the reaction H2O* → OH* + H* on Ir(211) precovered with 1.6 (MeCp) per nm², 1.82 nm² cell; harmonic transition-state theory on RPBE//rev-vdW-DF2 (remark: any barrier to entering the layer is left out); decadic logarithm of the reactive sticking coefficient at 300 °C in the absence of blocking by the layer: -5.3
cubic PtAl$_2$ (Fm-3m), tin diffusion by exchange with a vacancy, on the Al sublattice, in a pair with one Al vacancy; PBEsol on r2SCAN geometries (remark: not checked against measurements; activation energies built on it missed their lab check); migration barrier in all three dimensions: 1.02 eV; highest transition-state energy among the impurity hops, referenced to the ground-state impurity–vacancy complex: 1.02 eV